Within DFT (r2SCAN), La2ScNi9 in R-3m (remark: metallic, and in good metals electrons carry most of the heat) is found to have a Pugh's ratio B/G of 2.82, a longitudinal speed of sound of 4.86 km s⁻¹, a shear wave velocity of 2.38 km s⁻¹, a vm of 2.68 km s⁻¹, a ΘD of 328 K and a minimum phonon thermal conductivity of 0.91 W m-1 K-1.
Within DFT (r2SCAN), ZrPdSrS3 in P21/m (remark: metallic, and in good metals electrons carry most of the heat) is found to have a Pugh's ratio B/G of 3.32, a longitudinal speed of sound of 4.42 km s⁻¹, a shear wave velocity of 2.05 km s⁻¹, a vm of 2.31 km s⁻¹, a ΘD of 249 K and a minimum phonon thermal conductivity of 0.62 W m-1 K-1.
B2 uranium monobismuthide was studied in r2SCAN+rVV10 (remark: metallic, and in good metals electrons carry most of the heat), where its Pugh's ratio B/G equals 2.64, its longitudinal speed of sound equals 2.92 km s⁻¹, its shear wave velocity equals 1.47 km s⁻¹, its vm equals 1.64 km s⁻¹, its ΘD equals 161 K and its minimum phonon thermal conductivity equals 0.35 W m-1 K-1.
Sn2Ga3RhScY2 in Amm2 was studied in DFT (r2SCAN) (remark: metallic, and in good metals electrons carry most of the heat), where its Pugh's ratio B/G equals 1.69, its longitudinal speed of sound equals 4.59 km s⁻¹, its shear wave velocity equals 2.64 km s⁻¹, its vm equals 2.93 km s⁻¹, its ΘD equals 316 K and its minimum phonon thermal conductivity equals 0.72 W m-1 K-1.
Within r2SCAN+rVV10, C9H10O2 in P21 is found to have a Pugh's ratio B/G of 2.22, a longitudinal speed of sound of 3.83 km s⁻¹, a shear wave velocity of 2.03 km s⁻¹, a vm of 2.27 km s⁻¹, a ΘD of 328 K and a minimum phonon thermal conductivity of 1.0 W m-1 K-1.
Within r2SCAN+rVV10, C16H14CaO8 in C2/c is found to have a Pugh's ratio B/G of 2.32, a longitudinal speed of sound of 3.93 km s⁻¹, a shear wave velocity of 2.06 km s⁻¹, a vm of 2.30 km s⁻¹, a ΘD of 317 K and a minimum phonon thermal conductivity of 0.96 W m-1 K-1.
InHf2Te4 in P2/m was studied in r2SCAN+rVV10 (remark: metallic, and in good metals electrons carry most of the heat), where its Pugh's ratio B/G equals 1.29, its longitudinal speed of sound equals 2.81 km s⁻¹, its shear wave velocity equals 1.74 km s⁻¹, its vm equals 1.92 km s⁻¹, its ΘD equals 180 K and its minimum phonon thermal conductivity equals 0.35 W m-1 K-1.
Ca6MgZn in I4/mmm was studied in DFT (r2SCAN) (remark: metallic, and in good metals electrons carry most of the heat), where its Pugh's ratio B/G equals 1.56, its longitudinal speed of sound equals 4.58 km s⁻¹, its shear wave velocity equals 2.69 km s⁻¹, its vm equals 2.98 km s⁻¹, its ΘD equals 271 K and its minimum phonon thermal conductivity equals 0.51 W m-1 K-1.